Calculated properties

At the optB88-vdW level, Na3Cu2AuC6 (space group C2/m, #12) shows a formation energy of 0.26 eV/atom.
At the N12 level, CsRbKAt3 (space group C2/m) shows a formation energy of -1.43 eV/atom.
According to DFT-PBEsol, In3AlSbP3 (space group Pmm2, #25) has a formation energy of -0.20 eV/atom.
At the PET-OMat-S (machine-learned potential) level, NaAuBaSe2 (space group P2/c, #13) shows a formation energy of -1.22 eV/atom.